* interstitial oxygen close to the interface of o-Hf0.5Zr0.5O2(100) with amorphous SiO2, 0.4 Å into the orthorhombic Hf0.5Zr0.5O2 from interface 1, bonded to 1 Hf + 2 O at charge +2, bonded to 1 Hf + 1 Si + 1 Zr at charge -2: r2SCAN (remark: one site in one model; the defect moves or rebonds away from this site; the same calculation in HSE06 missed its lab check) thermodynamic transition level (0/-2) with respect to the valence band maximum of orthorhombic Hf0.5Zr0.5O2 1.25 eV